Simulation summary

DFT (PBEsol) gives MnNiGe (space group #194) (up-down-up-down spin configuration) an average nearest-neighbor distance of 2.404 angstrom.